First-principles data

CdNi8Ca3 [R-3m, No. 166] was studied in a learned potential, on a structure that the potential relaxed and DFT didn't, where its volume after relaxation with a machine-learning interatomic potential instead of DFT equals 15.44 Å^3/atom, its MLIP formation energy (MLIP-relaxed structure, no DFT relaxation) equals -0.111 eV/atom and its MLP-predicted formation energy with respect to competing phases for a structure relaxed by the MLP only, without DFT equals 30 meV per atom.